r²SCAN run on PdCaAs in Pnma (remark: another defect is cheaper) finished: energy of the cheapest swap of two unlike atoms = 1.99 eV
r²SCAN run on NiTaP in Pnma finished: energy of the cheapest swap of two unlike atoms = 2.77 eV
r²SCAN run on InAlO2 in R-3m finished: energy of the cheapest swap of two unlike atoms = 3.52 eV
r²SCAN run on Sn4Y5 in Cmce (remark: another defect is cheaper) finished: energy of the cheapest swap of two unlike atoms = 4.39 eV